Computed values

surface reaction CH3CH2CH2CH3_ads → CH3CH2CH2CH2_ads + H_ads on single-crystal Ni(111) / rev-vdW-DF2 (remark: this method missed its lab check) / activation barrier from the adsorbed reactant 0.76 eV / energy of the transition state relative to the gas-phase reactant 0.30 eV
rock salt scandium phosphide (Fm-3m) / DFT-PBEsol / lattice constant a 5.250 Å [experiment: a = 5.309 Å (NaCl type, 298 K)]
Σ59 (3 3 10)[1-10] symmetric tilt grain boundary in bcc Nb / r²SCAN + Landauer transport (remark: this method missed its lab check) / specific resistance 0.761 fΩ m² / mean electron reflection probability 59.2 % / Landauer conductance per area 0.7786 ×10¹⁵ S/m²
the aqueous cleavage of the Si-O bond of Si(OH)3-OGa(OH)2(H2O) (a cluster model of a silicate of Ga) by H3PO4, 3 further explicit waters, etchant at 1 mol/L, associative path / LC-ωPBE-D3(BJ)/SMD//B3LYP-D4 (remark: this method missed its lab check; includes the metal's uptake of water; the metal may hold too few waters; forms with a further bridge, which can be much lower, were left out) / Gibbs energy of the reactant complex relative to the separated reactants (25 °C) -16.2 kJ/mol / Gibbs energy of the first transition state relative to the separated reactants (Si-O forms and 2 H transfers, 25 °C) 39.6 kJ/mol / Gibbs energy of the intermediate relative to the separated reactants (adduct, 25 °C) 25.9 kJ/mol / Gibbs energy of the product complex relative to the separated reactants (25 °C) -6.7 kJ/mol